Computed values

* the reaction Rh(cod)(Cp)* → Rh(Cp)* + cod* on Rh(211) precovered with 1.1 (Cp) per nm², 1.78 nm² cell, cod: 1,5-cyclooctadiene: harmonic transition-state theory on rev-vdW-DF2 (remark: this method missed its lab check on clean surfaces' barriers; an adsorbate's ring lies on the surface, and has nearly left its metal; DFT didn't follow the whole path; may be too fast, as any rise to the separated fragments isn't counted) decadic logarithm of the forward rate coefficient in s⁻¹ at 200 °C 7.6, decadic logarithm of the forward rate coefficient in s⁻¹ at 300 °C 8.7, decadic logarithm of the forward rate coefficient in s⁻¹ at 400 °C 9.5
* reaction Ru(Me-amd)2(CO)2* → Ru(Me-amd)(CO)2* + Me-amd* on Ru(0001) precovered with 12.6 Si per nm², 1.59 nm² cell, Me-amd: N,N'-dimethylacetamidinate: harmonic transition-state theory on optB88-vdW//rev-vdW-DF2 (remark: the same calculation in rev-vdW-DF2 missed its lab check on clean surfaces' barriers; the surface itself rearranges; an adsorbed state may be short-lived; the layer has a lower arrangement that the search missed; the search may have missed a lower arrangement of the layer; the path may rise further; only an estimate, as no saddle converged; may be too fast, as any rise to the separated fragments isn't counted) decadic logarithm of the forward rate coefficient in s⁻¹ at 200 °C 12.4, decadic logarithm of the forward rate coefficient in s⁻¹ at 300 °C 12.4, decadic logarithm of the forward rate coefficient in s⁻¹ at 400 °C 12.5